Simulation summary

Formula	Space group	Case	Method	Energy of formation [eV per atom]
LiGe3SbTe5	Cm, #8	without spin polarization	r2SCAN+rVV10	-0.22
AgAlS2	P3m1, #156	-	HSEsol	-0.85
calcite-type ScBO3	R-3c, #167	-	r2SCAN meta-GGA	-3.27
V2MoO8	Cmm2, #35	-	r2SCAN+rVV10	-2.31
KLuZnSe3	Cmcm, #63	-	HSE06 hybrid DFT	-1.55
AgZn2BO4	I-42m, #121	-	HSEsol	-1.61
In3Te4	P-3m1, #164	-	r2SCAN+rVV10	-0.35
Zr5Mn	Cmmm	-	r2SCAN meta-GGA	0.07